Calculated properties

Ba6Au5As [Immm]
functional: DFT-r2SCAN
free-carrier plasma frequency: 2.68 eV
RMS Fermi velocity: 3.60 ×10⁵ m/s
product of electrical resistivity ρ and carrier mean free path λ: 27.0 ×10⁻¹⁶ Ω m²
plasma frequency along the direction where it is lowest: 2.52 eV
maximum plasma energy ħω_p: 2.98 eV
ρλ product along the best axis: 21.7 ×10⁻¹⁶ Ω m²